First-principles data

A tungsten-for-silicon substitution in zinc-blende Ge0.5Si0.5 (#216) was studied in DD-RSH-CAM, where its r_min(W–Ge), charge state q = 0 equals 2.47 Å and its W displacement from the ideal lattice site, charge state 0 equals 0.13 Å.